When aqueous [Cr(C2H7NO)(C2H8NO)(OH)(H2O)2]³⁺ (octahedral, quartet, ligand bound by 2 alcohol OH and 1 amine N, protonated at amine N and coordinated alcohol O ×2; ligand, in any protonation state: ethanolamine) is calculated with ωB97M-V/SMD//B3LYP-D4 with no outer waters, the lowest Wiberg bond order from Cr to the ligand's alcohol OH is 0.28, the highest Wiberg bond order from Cr to the ligand's alcohol OH is 0.29, the Wiberg bond index between Cr and the amine N of the ligand is 0.43, the Cr–OH Wiberg bond index is 0.63, the WBI_min(Cr–OH2) is 0.33 and the highest WBI among the Cr–H2O bonds is 0.34.